First-principles data

trigonal Ti₂Mo₂SeTe₇ (P3m1) | HSE06 | N(E) within ~0.4 eV of EF 0.134 states/eV per atom
(110) cubic RuCuAl₂ surface (Fm3̄m), 4.2 Å slab | HSE06 | WF 4.47 eV
rhombohedral Na₂CdSnCl₆ (R3), neutral Sn antisite on the Na site (site 2 of 2), 30-atom host supercell | LDA (remark: doubtful) | total magnetic moment per cell 0.000 Bohr magnetons
tetragonal Y₅Sc₄In₄ (I4/m) | r2SCAN+D3(BJ) | formation enthalpy -0.45 eV per atom
Li2GeZrSe4 (P2/m), Sb substituting for Se (next to 1 Ge, 3 Li and 2 Zr), 1 in 16 | PBEsol | N(E) within ~0.4 eV of EF 0.181 states/eV per atom
Th2Pd2In (P4/mbm), (100) surface, 7.8 Å film | PBEsol | γ_surf 1.62 J m-2
monoclinic PtZn₃ (C2/m) | r²SCAN | N(E) within ~0.4 eV of EF 0.273 states/eV per atom
orthorhombic In₂AsSb (Pmc2₁) | PBEsol | cell volume per atom 31.3 Å³ per atom
cubic Sc₆Ga₂N (Fm3̄m), Zn-on-Ga substitution, site fraction 1/8 | r²SCAN | N(E) within ~0.4 eV of EF 0.836 states/eV per atom
cubic Sr₂CoNbO₆ (Fm3̄m), Sn-on-Co substitution, site fraction 1/4 | PBEsol (remark: doubtful: two programs disagree under PBEsol) | substitution energy -0.95 eV
TiWRu3Co3 (P-4m2), neutral Ru-on-Ti antisite, 32-atom cell | r²SCAN | mean outward displacement of first-shell atoms from the defect site -0.036 angstrom | maximum atomic displacement in the host lattice 0.045 angstrom
(100) tetragonal BaAgSb surface (I4₁md), 4.7 Å slab | HSE06 | theoretical band-gap energy 1.12 eV